amorphous HfO₂ with 6.7 OH/nm², reaction [C6H6N]* + GaMe3 → Me* + [C6H6N]GaMe2 (GaMe3 = trimethylgallium) at a full inhibitor layer of aniline (bound by aniline + OH* → C6H6N* + H2O; 4.2 per nm²), surface cell area 1.19 nm², p = 10 Pa by transition-state theory on ωB97M-V//r2SCAN+rVV10 (remark: not checked against measurements; from a constrained structure, not a true saddle; one patch of a glass that a learned potential made; with estimated vibrations) => log10 of the site-normalised net rate (s⁻¹) at 150 °C, parallel reactions not considered -16.8, log10 of the site-normalised net rate (s⁻¹) at 250 °C, parallel reactions not considered -14.4, log10 of the site-normalised net rate (s⁻¹) at 350 °C, parallel reactions not considered -12.7